Simulation summary

SiO2 on polar 4H-SiC surfaces, added N atom (bonded to 3 Si at 1.78 to 1.97 Å; 0.3 Å into the amorphous SiO2 from the interface at the Si face (0001) of 4H-SiC) at a C dangling bond (backed by three Si, a C adatom over a second-layer C) with N in place of the C (charge -1; spin moment 1 μB; 0.3 Å into the amorphous SiO2 from the interface at the Si face (0001) of 4H-SiC) in a stack by HSE (remark: one small model of the interface; its carriers may lie in a trap of the stack's own; atoms move off their sites) => q_N (IAO, ground state) -1.05 e